Simulation summary

Formula  Symmetry  Case  experiment  Theory  Remark  Result
Sb6Se3Te  #6  biaxial ε_∥ = +2.4%, (100) plane  -  DFT-r2SCAN  -  lattice constant a 7.152 Å; lattice constant b 4.278 Å; lattice constant c 10.58 Å; density 5.942 g/cm³; mean distance to the nearest neighbour 2.887 Å; shortest distance from Se to its first shell of neighbours 2.792 Å
Ag2I6Ir  #148  -  -  BEEF-vdW  -  density of states within about 0.2 eV of the Fermi level 1.184 states/eV per atom
CoF5Y  #15  -  -  PET-OMat-S (machine-learned potential)  -  volume 15.0 Å³/atom
NbP2  C2/m  +1% biaxial strain in the (001) plane  -  optB88-vdW  -  energy relative to the unstrained cell 2.871 meV/atom; mean in-plane stress, positive in tension 2.846 GPa
CSn  #156  -  -  HSE06@PBE  -  theoretical smallest direct gap 1.624 eV
Co2HfSc2Zr2  #1  under uniaxial strain of -1% in the [100] direction  -  DFT-r2SCAN  -  lattice constant a 5.723 Å; lattice constant b 6.633 Å; lattice constant c 7.925 Å; density 6.978 g/cm³; mean distance to the nearest neighbour 2.573 Å; shortest distance from Zr to its first shell of neighbours 2.513 Å
SnSi6C3Ge4  Imm2  -  -  DFT-PBEsol  -  volume 16.6 Å³/atom
Ir2Pd3RuSi3  #38  -  -  r²SCAN+SOC  -  volume 14.1 Å³/atom
CSi  #156  biaxial ε_∥ = +1%, (11-20) plane  unstrained CSi (4H, P63mc): band gap 3.25 eV (300 K)  revTPSS  -  theoretical band gap 1.50 eV
SrRuSe3  Pnma  -  -  vdW-DF-cx  -  density of states within about 0.4 eV of the Fermi level 0.878 states/eV per atom
VMoSiC3  P3m1  -  -  DFT-PBEsol  -  net magnetic moment 0.02 μB/atom
BaO8Sr3  #69  -  -  PET-OMAD-S (machine-learned potential)  -  volume 15.6 Å³/atom
Pb5ZnSe6  C2/m  +1% uniaxial strain along [001]  -  vdW-DF2  doubtful  mean electron effective mass 0.19 m_e
Np  #129  biaxial ε_∥ = +3.6%, (001) plane  unstrained Np (β, P4/nmm): band gap 0 eV (metallic, no gap)  DFT-HSE06  -  theoretical band gap 0.00 eV
AlCd3In2  #65  biaxial ε_∥ = -3.6%, (001) plane  -  DFT-r2SCAN  -  volume 22.5 Å³/atom
Cs2GeSe4Zn  #125  -  -  DFT-HSE06  -  theoretical smallest direct gap 2.555 eV
Co2FeRh  #119  -  -  DFT-HSE06  doubtful: it relaxed to a cell whose proportions differ from the given one's by over 8%  volume 12.7 Å³/atom
Mn2SSe2  R-3m  -  -  rev-vdW-DF2  -  formation energy -0.47 eV/atom
K4Ta3NbO12  Im-3m  -  -  MACE-MPA-0 (machine-learned potential)  -  formation energy -2.76 eV/atom
cubic perovskite F3KNi  -  biaxial ε_∥ = +1.5%, (001) plane  unstrained F3KNi (cubic, Pm-3m): ordered moment 2.2 μB (for Ni, 4.2 K)  WC  -  largest spin moment on one atom 1.565 μB
GeI2La2  #166  at p = 8 GPa  -  r²SCAN+rVV10  doubtful: the gap is so narrow that the bands may be crossed or inverted  theoretical band gap 0.13 eV
Ag2BaO3SeSi  #35  biaxial ε_∥ = -2%, (100) plane  -  PET-MAD-S 1.6 (machine-learned potential)  -  volume 17.4 Å³/atom
Fe2Mn2Ni3  #160  -  -  MEAM (force field)  without LO-TO splitting  highest zone-center phonon frequency 276 cm-1
CoMo5W2  #47  -  -  HISS  -  volume 15.0 Å³/atom